{"compound": "Sr3Cd2Sb2F4", "space_group": "No. 139", "method": "evGW0 from r²SCAN", "least direct gap by evGW0 [eV]": 2.08}